Simulation summary

trigonal BaMg$_{2}$P$_{2}$ (P$\bar{3}$m1, trigonal)
functional: r2SCAN+rVV10
magnetization M: 0.0 μB per atom

monoclinic Sc$_{2}$ZrTe$_{4}$ (C2/m, monoclinic)
functional: DFT (r2SCAN)
E$_{f}$: -1.3 eV atom⁻¹

orthorhombic Tm$_{4}$BS$_{3}$ (Cmmm, orthorhombic)
functional: linear response in r2SCAN
electron-phonon coupling constant: 0.24

orthorhombic RuTa$_{2}$O$_{7}$F (Cmmm, orthorhombic)
functional: DFT (r2SCAN)
compression modulus: 240 GPa

rhombohedral Sc$_{2}$SnSb (R$\bar{3}$m, rhombohedral)
functional: DFT (r2SCAN)
width of the energy window where the principal components of Re ε differ in sign: 0.01 eV
chroma C*: 4
lightness in CIE L*a*b* colour space: 72.8
a* (redness/greenness): -4
yellowness (b*): 0.0
lowest of the three principal plasma energies: 2.36 eV

triclinic Bi$_{3}$NbO$_{7}$ (P$\bar{1}$, triclinic)
functional: r2SCAN+rVV10
compression modulus: 53 GPa

Nd5AsTe4 (I4/mmm)
functional: r2SCAN+rVV10
crystallographic density D$_{x}$: 7.04 g/cc
E$_{compound}$ − E$_{competing}$ phases: 25 meV/atom
N(E$_{F}$): 0.40 per eV per atom

monoclinic Ho$_{2}$Sc$_{3}$Se$_{6}$ (C2/m, monoclinic)
functional: anisotropic Eliashberg theory in r2SCAN
anisotropic Migdal–Eliashberg critical temperature T$_{c}$ calculated with r²SCAN: 0.3 K